Computed values

When Co1 Hf1 In1 Ir1 (space group Imm2, orthorhombic) is calculated with DFT-r2SCAN, the calculated density is 13.88 g/cm3, the mean nearest-neighbour (NN) spacing is 2.765 Å and the mean In–neighbor distance (8 nearest neighbors) is 2.766 Å.